Relaxed structures from a DFT study of the aqueous cleavage of the Si-O bond of Si(OH)F2-OSi(OH)3 (a cluster model of SiO2) by HF; 3 further explicit waters

They can include metastable forms and fragments. Learned potentials proposed many of the starting structures.

The products' complex (3 F, 11 H, 8 O and 2 Si atoms, singlet), relaxed in B3LYP-D4 in a continuum of water:
24
pbc="F F F"
O -1.02 2.374 -0.01
Si -1.546 0.929 -0.572
O -2.595 1.184 -1.797
O -2.431 0.089 0.516
O -0.257 0.022 -1.023
Si -0.067 -2.576 -1.205
O 0.3 -2.457 0.334
F -1.558 -2.253 -1.659
F 0.975 -1.992 -2.259
F 0.037 -4.151 -1.51
O 1.048 1.691 1.679
O -0.29 -0.638 2.13
O 2.297 0.857 -0.613
H -0.291 2.328 0.652
H -2.299 1.688 -2.568
H -1.888 -0.27 1.251
H 2.926 0.117 -0.615
H 0.662 0.375 -0.929
H 1.527 2.231 2.326
H 1.692 1.461 0.969
H -0.257 -1.003 3.028
H 0.101 -1.701 0.962
H 0.263 0.183 2.135
H 2.671 1.513 -1.222

The reactants' complex (3 F, 11 H, 8 O and 2 Si atoms, singlet), relaxed in B3LYP-D4 in a continuum of water:
24
pbc="F F F"
O 0.867 1.235 2.131
Si 0.833 1.52 0.536
O 1.694 0.378 -0.249
O 1.482 2.977 0.215
O -0.721 1.478 0
Si -1.923 0.772 -0.78
O -1.496 -0.331 -1.864
F -2.935 0.155 0.292
F -2.748 1.9 -1.548
F -0.773 -2.644 -1.045
O -0.272 -1.17 2.792
O 1.198 0.099 -2.838
O 0.893 -2.139 0.539
H 0.446 0.404 2.462
H 1.593 0.31 -1.244
H 1.06 3.78 0.558
H -1.245 -1.26 -1.578
H 1.306 -1.29 0.24
H -1.243 -1.16 2.774
H -0.035 -1.562 3.649
H 0.45 -1.911 1.399
H 0.229 -0.019 -2.777
H 0.016 -2.42 -0.287
H 1.323 0.896 -3.376
